Compound & Space group & System & Method & Volume [Å3/atom] \\
\hline
YGaSc2Al2N6 & C2 & at 2 GPa & DFT (PBE) & 11 \\